First-principles data

compound, symmetry, system, method, remark, result
orthorhombic Sr4PSe2, "Cmcm, no. 63", -, hybrid DFT (HSE06), -, calculated minimum direct band gap 0.64 eV
OII-HfO2, -, "N substituting for O (N_{O}), 4c site (0.48, 0.25, 0.84), most favorable growth conditions for this defect", r2SCAN with HSE06 band edges, further charges may be stable, formation energy at the VBM for charge state 0 2.48 eV; formation energy at the VBM for charge state -1 4.32 eV
tetragonal Ru2CoMo, "P4/mmm, no. 123", -, DFT (r2SCAN), "The state that began with all its spins parallel has moments of quite other sizes, and lies 10 meV per spin above this order in r2SCAN, which is far less than in the model. So its spins don't follow the model, and none of these values can be relied on", Θ_CW 31 K; spin-wave velocity along the fastest direction 86 km/s; lowest magnon velocity 63 km/s
orthorhombic In3CuPt2YGd2, "Amm2, no. 38", -, DFT (r2SCAN), -, V_zz at the Pt nucleus 38.2 ×10²¹ V/m²; (V_xx − V_yy)/V_zz at the Pt site 0.09